DFT results

CCSD(T)//ωB97X-D3(BJ) run on dissociative electron attachment to gas-phase TeO(OH)2 yielding O⁻ and Te(OH)2 (remark: not checked against measurements) finished: thermochemical threshold energy at 0 K = 2.83 eV
B2GP-PLYP-D3(BJ)//ωB97X-D3(BJ) run on gas-phase dissociative ionization e⁻ + MoCp(CO)(NO) → Mo(CO)(NO) + Cp⁺ + 2 e⁻ (remark: not checked against measurements; the double hybrid and the other functionals disagree; a ground state's spin is unsure; spin-contaminated) finished: thermochemical threshold energy at 0 K = 13.81 eV
B2GP-PLYP-D3(BJ)//ωB97X-D3(BJ) run on gas-phase dissociative electron attachment e⁻ + SiH3(dmae) → SiH3 + dmae⁻, dmae: 2-dimethylaminoethoxo (remark: not checked against measurements) finished: thermochemical threshold energy at 0 K = 2.97 eV
B2GP-PLYP-D3(BJ)//ωB97X-D3(BJ) run on gas-phase dissociative ionization e⁻ + Al(C5Me5)Me → AlMe⁺ + C5Me5 + 2 e⁻ (remark: not checked against measurements) finished: thermochemical threshold energy at 0 K = 9.60 eV